formula; space group; system; theory; remark; result; measured
Co4InS8; F-43m; -; PBEsol; -; "average DOS within approximately ±0.4 eV of the Fermi level 0.689 states/eV per atom; polycrystalline shear modulus in the Voigt-Reuss-Hill approximation 18.90 GPa; E_VRH 52.61 GPa; C11 105.0 GPa; C12 69.08 GPa; C44 19.55 GPa"; -
La3Mn2Sb3O14; R-3m; Bi_Sb, 1 in 6; r2SCAN+rVV10; -; "calculated width of the largest electronic gap close to E_F 0.458 eV; calculated ε(lowest unoccupied) − ε(highest occupied) 0.458 eV"; -
ScRuPtSn; I-4m2; Ge_Sn, 1 in 8; HSE06; -; average DOS within approximately ±0.4 eV of the Fermi level 0.206 states/eV per atom; -
In4Sn4BiSb3; P-43m; -; r²SCAN; doubtful: the cell and its end members may not have kept one structure; energy relative to the composition-weighted average of InSnBi and InSnSb in their F-43m forms -1.478 meV/atom; -
Ga2SSe2; Imm2; Te_Se, 1 in 18; r²SCAN; -; "length of lattice vector a 3.852 Å; b 11.43 Å; cell length c 5.589 Å; average distance from the impurity site to the 3 nearest atoms 2.613 Å; per-atom volume change ΔV/V_0 1.196 %"; -
RhAg3Zn4 (110) surface; P4/mmm; 6.5 Å film; PBEsol; -; E_surf 1.26 J m⁻²; -
La2Rh2In; P4/mbm; (100) surface, 11.4 Å film; r2SCAN+SOC; -; E_vac − E_F 2.46 eV; -
Mg3Ga; Pmmn; Hg_Ga, 1 in 8; PBEsol; -; average DOS within approximately ±0.4 eV of the Fermi level 0.389 states/eV per atom; -
CrWB2; I4_1md; -; BEEF-vdW; -; "average DOS within approximately ±0.4 eV of the Fermi level 0.559 states/eV per atom; energy relative to the composition-weighted average of CrB and WB in their I41/amd forms 6.067 meV/atom"; -
Fe4Co3PtNi2 (110) surface; P4mm; 4.0 Å film; HSE06; -; calculated E_gap 0.00 eV; -
HfZrS2Te2; C2/m; isolated sheet, 1 layer; optB88-vdW; -; average DOS within approximately ±0.2 eV of the Fermi level 0.128 states/eV per atom; -
SrSnF6; P312; Li_i[0], 24-atom cell; LDA; -; "calculated width of the largest electronic gap close to E_F 4.925 eV; calculated ε(lowest unoccupied) − ε(highest occupied) 0.000 eV"; -
CaGdLi2Pb2; C2/m; -; PBEsol; -; calculated E_gap 0.00 eV; -
Pd6AlIn; Fm-3m; -; HSE06; -; K_0 162 GPa; -
GeS2; I-42d; V substituting for Ge, 1 in 16; PBE0-1/3; -; "calculated width of the largest electronic gap close to E_F 3.780 eV; calculated ε(lowest unoccupied) − ε(highest occupied) 3.780 eV; net μ_spin per cell 1 μB; largest on-site spin moment 1.121 μB"; undoped GeS2 (phase not stated): band gap = 3.4 eV
WRu5; -; slab cut parallel to the (10-10) plane, about 8 Å thick ({11-20} on the underlying hexagonal axes), with Co for the outermost Ru; HSE06; -; magnetization M 0.76 Bohr magnetons per atom; -
Hf2Au3Cu; P4mm; -; optB88-vdW; -; calculated E_gap 0.00 eV; -
V2MnNi3Ga2; Pn-3m; -; PBEsol; -; volume per atom 11.7 Å3/atom; -
La4RuAu (010) surface; C2/c; 12.7 Å film; vdW-DF2; doubtful: it includes the strain energy of another functional's geometry; E_surf 0.64 J m⁻²; -
beta-Si3N4; -; Li_Si, 1 in 18; PBEsol; doubtful: the moment doesn't fit the electron count, so bands are partly filled on this k-mesh; "calculated width of the largest electronic gap close to E_F 3.949 eV; calculated ε(lowest unoccupied) − ε(highest occupied) 0.000 eV"; undoped Si3N4 (amorphous): band gap = 5.0 eV (stoichiometric)
VW3Ir4; Imm2; -; HSE06; -; average DOS within approximately ±0.4 eV of the Fermi level 0.469 states/eV per atom; -
SnGe2SeTe2 (010) surface; Cm; 6.3 Å film; PBEsol; -; electron affinity 4.34 eV; -
RuPdP (110) surface; F-43m; 5.9 Å film; optB88-vdW; -; E_surf 1.74 J m⁻²; -
V2WMoSi8; P2/m; Ti_V (site 2 of 2), 1 in 4; HSE12s+SOC; -; average DOS within approximately ±0.4 eV of the Fermi level 0.261 states/eV per atom; -